zircon-type AmSiO4 | DFT-r2SCAN | E_f: -2.97 eV atom⁻¹
Au2CuAl in Fm-3m | DFT-r2SCAN | E_f: -0.26 eV atom⁻¹